Pca2₁ Hf0.5Zr0.5O2 with 6.25% Y on cation sites, compensated by vacancies on 1.56% of O sites, (001) film at 0% biaxial strain, one quasi-random Hf15Zr15Y2O63 cell, single domain, axis 1 the long one and 3 along the polarization as counted from fluorite by PBEsol (remark: not checked against measurements) -> elastic modulus C44 81 GPa, elastic modulus C55 77 GPa, elastic modulus C66 112 GPa